DFT results

formula; functional; rigidity modulus [GPa]; E-modulus [GPa]
Cr3Si-type triniobium aluminide; r²SCAN; 34; 95